First-principles data

At the r²SCAN+rVV10 level, a Si atom (in C3H9Si; bonded to 3 C, and to O of the surface) of reacted SiMe3(NMe2) (split into C3H9Si (on O) and C3H9N (with CH3 from the slab, with no bond to the surface)) on α-cristobalite SiO2(101) surface with 4.9 OCH3 groups per nm² (adsorbed at an areal density of 0.61/nm²) (remark: other products may be lower) shows a shortest Si-C bond distance of 1.85 Å, a longest Si–C bond length of 1.87 Å, an interatomic distance of the Si-O bond (adsorbate to substrate) of 1.66 Å and a vertical offset Δz from the highest non-H atom of the pre-adsorption surface of 0.7 Å.